With r2SCAN+rVV10, we obtain for Bi2WO4(TeO3)2 (space group C2/c) an elastic constant (C11) of 96.6 GPa, an elastic constant (C12) of 34.5 GPa, an elastic constant (C13) of 48.0 GPa, an elastic constant (C22) of 93.5 GPa, an elastic constant (C23) of 39.6 GPa and an elastic constant (C33) of 146 GPa.
With r2SCAN, we obtain for La₄RhO₇ (space group C2/m, no. 12) an elastic constant (C11) of 235 GPa, an elastic constant (C12) of 122 GPa, an elastic constant (C13) of 87.2 GPa, an elastic constant (C22) of 268 GPa, an elastic constant (C23) of 71.4 GPa and an elastic constant (C33) of 145 GPa.
With r2SCAN, we obtain for AgMgPdF₆ (space group C2/c, no. 15) an elastic constant (C46) of 3.6 GPa.
With r2SCAN+U, we obtain for NiIr3O6 (space group P2/m) an elastic constant (C46) of 5.2 GPa.
With r2SCAN, we obtain for YCo₂GeC (space group Cmcm, no. 63) an elastic constant (C11) of 264 GPa, an elastic constant (C12) of 90.0 GPa, an elastic constant (C13) of 111 GPa, an elastic constant (C22) of 279 GPa, an elastic constant (C23) of 65.6 GPa and an elastic constant (C33) of 296 GPa.
With r2SCAN, we obtain for Pd₅Pt₂Ga₃ (space group C2/m, no. 12) an elastic constant (C11) of 252 GPa, an elastic constant (C12) of 161 GPa, an elastic constant (C13) of 132 GPa, an elastic constant (C22) of 254 GPa, an elastic constant (C23) of 145 GPa and an elastic constant (C33) of 258 GPa.
Calculations on AuP₂ (space group Cmmm, no. 65) with r2SCAN yield an elastic constant (C11) of 180 GPa, an elastic constant (C12) of 37.3 GPa, an elastic constant (C13) of 15.8 GPa, an elastic constant (C22) of 194 GPa, an elastic constant (C23) of 94.1 GPa and an elastic constant (C33) of 206 GPa.
Calculations on Gd₆Co₂Al (space group Immm, no. 71) with r2SCAN yield an elastic constant (C44) of 25.0 GPa, an elastic constant (C55) of 22.0 GPa and an elastic constant (C66) of 33.7 GPa.